tantalum(IV) sulfide (TaS2) (R-3m, rhombohedral), zinc-on-tantalum substitution (ZnTa), 12.5% Zn substitution | r²SCAN+SOC (remark: doubtful) | N(E) within ~0.4 eV of EF: 0.357 states/eV per atom
La3Zn2 (I4/mmm, tetragonal), (1 0 1) surface plane, film thickness 7.3 Å | r²SCAN+rVV10 | WF: 3.09 eV
Ge3Si6C (Imm2), neutral Si-on-Ge antisite (site 1 of 3), 50-atom cell | LDA | N(E) within ~0.4 eV of EF: 0.070 states/eV per atom
RbSbTe2 (R3m, rhombohedral), neutral interstitial fluorine atom (F_i), pure-element reservoirs, 28-atom supercell | SevenNet-l3i5 (machine-learned potential) | defect formation energy: -3.18 eV
Magnéli phase Ti5O9, calcium-on-titanium substitution (CaTi) (site 5 of 6), on 1 of 10 sublattice sites | WC | N(E) within ~0.4 eV of EF: 0.362 states/eV per atom | spin polarisation near the Fermi level: 16.44 % | net magnetic moment of the simulation cell (spin only): 0.899 μ_B | maximum spin magnetic moment on a single atom: 0.437 μ_B
RuAlO4 (P21/c, monoclinic), nitrogen-on-oxygen substitution (NO) (next to 2 Al and 1 Ru), on 1 of 24 sublattice sites | PBEsol (remark: doubtful) | substitution energy E_sub: 3.44 eV
CrFe4Rh (F-43m, cubic) | HISS | N(E) within ~0.4 eV of EF: 0.387 states/eV per atom | spin polarisation near the Fermi level: -14.43 % | maximum spin magnetic moment on a single atom: 3.570 μ_B
NaSrLaBr6 (P3, trigonal), neutral strontium self-interstitial (Sr_i), cell size N_atoms = 27 | HSE06 | calculated largest energy gap near the Fermi level: 4.189 eV | calculated occupied-unoccupied gap: 0.844 eV | net magnetic moment of the simulation cell (spin only): 0.000 μ_B | maximum spin magnetic moment on a single atom: 0.004 μ_B